1. single-layer In2Se3 (α-In2Se3 prototype), in a form with sixfold metals and the middle anion moved along a lattice vector, on the polar form's lattice: LDA (remark: not checked against measurements) relative energy (polar phase set to zero) -17.99 meV per 5-atom cell
2. In2S3 monolayer in the α-In2Se3 structural family, at +4% biaxial strain, in a form that is polar, but stacked as AbBaC, on the polar form's lattice: r2SCAN+rVV10 (remark: not checked against measurements) relative energy (polar phase set to zero) 2.99 meV per 5-atom cell
3. an α-In2Se3-type monolayer of Ga2S3, at +4% biaxial strain, in a form with sixfold metals and the middle anion moved towards a lower metal, on the polar form's lattice: r²SCAN (remark: not checked against measurements) relative energy (polar phase set to zero) 0.67 meV per 5-atom cell